First-principles data

Task: estimate the LAK result for a neutral aluminum-on-ruthenium antisite (AlRu) in Al3CuRu (space group I4mm, no. 107) (25-atom cell, from the pure elements) (remark: doubtful: it includes the strain energy of another functional's geometry).
Answer: formation energy E_f 2.91 eV

Task: estimate the GGA-PBEsol result for a neutral missing germanium atom (VGe) in Ba4GeP (space group P4/mmm, no. 123) (24-atom cell, from the pure elements).
Answer: formation energy E_f 2.11 eV

Q: What does rev-vdW-DF2 give for a neutral platinum-on-palladium antisite (PtPd) in AlPdPt (space group Pnma, no. 62) (24-atom cell, from the pure elements) (remark: doubtful: it includes the strain energy of another functional's geometry)?
A: The formation energy E_f is 0.00 eV.

Task: estimate the r²SCAN result for a neutral oxygen interstitial defect (O(i)) in BiInTl2Br6 (space group R3, no. 146) (30-atom cell, from the pure elements) (remark: doubtful: it includes the strain energy of another functional's geometry).
Answer: formation energy E_f -1.67 eV

Q: What does LDA give for a neutral Co vacancy (9-fold site) in Sc3Co2In4 (space group P-6) (27-atom cell, from the pure elements) (remark: doubtful: it includes the strain energy of another functional's geometry)?
A: The formation energy E_f is 1.40 eV.

Task: estimate the GGA-PBEsol result for a neutral arsenic-on-aluminum antisite (AsAl) (site 4 of 6) in Al6P2As3Sb (space group Pmm2, no. 25) (24-atom cell, from the pure elements).
Answer: formation energy E_f 2.26 eV

Q: What does r²SCAN give for a neutral platinum-on-bismuth antisite (PtBi) in BiPtSb (space group P2_13, no. 198) (24-atom cell, from the pure elements)?
A: The formation energy E_f is 1.38 eV.

Task: estimate the PET-MAD-S 1.6 (machine-learned potential) result for neutral interstitial selenium (Se(i)) in ordered CdS0.25Se0.75 (space group Amm2, no. 38) (32-atom cell, from the pure elements).
Answer: formation energy E_f 1.42 eV

Q: What does GGA-PBEsol give for a neutral strontium-on-platinum antisite (SrPt) in PtCoSr2N (space group P4/mmm, no. 123) (30-atom cell, from the pure elements)?
A: The formation energy E_f is 1.52 eV.

Q: What does LDA give for a neutral oxygen interstitial defect (O(i)) in Cu3Ni (space group P4/mmm, no. 123) (32-atom cell, Ni-rich) (remark: doubtful: it includes the strain energy of another functional's geometry)?
A: The formation energy E_f is -0.12 eV.

Q: What does r²SCAN+SOC give for a neutral indium-on-platinum antisite (InPt) (site 3 of 4) in In2ZnPt9 (space group P4/mmm, no. 123) (24-atom cell, from the pure elements) (remark: doubtful: it includes the strain energy of another functional's geometry)?
A: The formation energy E_f is -0.05 eV.

Q: What does HSE06 give for a neutral missing silver atom (VAg) in SnAgPd2 (space group P4/mmm, no. 123) (32-atom cell, from the pure elements) (remark: doubtful: it includes the strain energy of another functional's geometry)?
A: The formation energy E_f is 0.42 eV.

Q: What does LDA give for a neutral missing silver atom (VAg) (site 1 of 2) in SnCdAg2S4 (space group Pm, no. 6) (32-atom cell, from the pure elements)?
A: The formation energy E_f is 0.80 eV.

Q: What does r²SCAN+D3(BJ) give for neutral interstitial bismuth (Bi(i)) in BiYO2I2 (space group P4mm, no. 99) (24-atom cell, from the pure elements)?
A: The formation energy E_f is 4.77 eV.

Task: estimate the GGA-PBEsol result for a neutral arsenic-on-cobalt antisite (AsCo) in NiCoAs (space group Pnma, no. 62) (24-atom cell, from the pure elements).
Answer: formation energy E_f 2.95 eV

Task: estimate the r²SCAN result for a neutral missing copper atom (VCu) (11-fold site) in SnCu5As (space group P4/mmm, no. 123) (28-atom cell, from the pure elements).
Answer: formation energy E_f 0.04 eV

Q: What does mBEEF give for a neutral Ti vacancy (next to 6 C) in Ti4C3O (space group R-3m) (32-atom cell, from the pure elements) (remark: doubtful: it includes the strain energy of another functional's geometry)?
A: The formation energy E_f is 6.77 eV.

Q: What does GGA-PBEsol give for a neutral missing zinc atom (VZn) in AlZn2AgSc4 (space group R-3m, no. 166) (32-atom cell, from the pure elements)?
A: The formation energy E_f is 1.66 eV.

Task: estimate the r²SCAN result for a neutral missing chlorine atom (VCl) (site 3 of 3) in ordered RuCl2.5I0.5 (space group Amm2, no. 38) (32-atom cell, from the pure elements) (remark: doubtful: it includes the strain energy of another functional's geometry).
Answer: formation energy E_f 2.40 eV

Q: What does vdW-DF give for neutral interstitial cadmium (Cd(i)) in SnCdCl6 (space group R-3, no. 148) (32-atom cell, from the pure elements) (remark: doubtful: it includes the strain energy of another functional's geometry)?
A: The formation energy E_f is -0.79 eV.

Task: estimate the GGA-PBEsol result for a neutral Y vacancy (next to 12 Ir, 1 Y and 3 Zr) in Y3ZrIr8 (space group Cm) (36-atom cell, from the pure elements).
Answer: formation energy E_f 3.73 eV

Task: estimate the r²SCAN result for a neutral missing aluminum atom (VAl) (next to 4 Al and 8 Mn) in Al3AgMn2 (space group P4/mmm, no. 123) (24-atom cell, from the pure elements).
Answer: formation energy E_f 2.45 eV

Task: estimate the GGA-PBEsol result for a neutral gold-on-hafnium antisite (AuHf) in AuHf4S8 (space group I-4m2, no. 119) (26-atom cell, from the pure elements).
Answer: formation energy E_f 4.63 eV

Task: estimate the PET-OMAD-S (machine-learned potential) result for a neutral missing arsenic atom (VAs) in PtLaAs (space group P6_3/mmc, no. 194) (36-atom cell, from the pure elements).
Answer: formation energy E_f 2.75 eV

Q: What does PET-MAD-S 1.6 (machine-learned potential) give for a neutral boron interstitial defect (B(i)) in Cu4PdNb (space group F-43m, no. 216) (24-atom cell, from the pure elements)?
A: The formation energy E_f is 1.87 eV.

Task: estimate the HSE06 result for a neutral N-on-P antisite (site 1 of 2) in Al6N3P2As (space group Pm) (24-atom cell, from the pure elements) (remark: doubtful: it includes the strain energy of another functional's geometry).
Answer: formation energy E_f -0.58 eV

Task: estimate the GGA-PBEsol result for a neutral Pt-on-Mg antisite in Mg2Pt9Ni (space group P4/mmm) (48-atom cell, from the pure elements).
Answer: formation energy E_f 2.37 eV

Q: What does r²SCAN give for a neutral germanium-on-titanium antisite (GeTi) in Ti3Hf3Ge2Si (space group P31m, no. 157) (27-atom cell, from the pure elements)?
A: The formation energy E_f is 1.48 eV.

Task: estimate the HSE06 result for a neutral Ge vacancy (site 1 of 3) in Ge5Te6 (space group C2/m) (33-atom cell, Ge-rich) (remark: doubtful: it includes the strain energy of another functional's geometry).
Answer: formation energy E_f 1.15 eV

Q: What does r²SCAN give for neutral interstitial boron (B(i)) in CaB2NbO6 (space group R-3, no. 148) (40-atom cell, from the pure elements)?
A: The formation energy E_f is 1.52 eV.

Task: estimate the GGA-PBEsol result for a neutral missing germanium atom (VGe) in Ir6YGe3Si (space group P-6m2, no. 187) (33-atom cell, from the pure elements).
Answer: formation energy E_f 3.40 eV

Task: estimate the PET-OMat-S (machine-learned potential) result for a neutral iron-on-tin antisite (FeSn) in Sn2Ga3FeSc3 (space group P-62m, no. 189) (27-atom cell, from the pure elements).
Answer: formation energy E_f 1.43 eV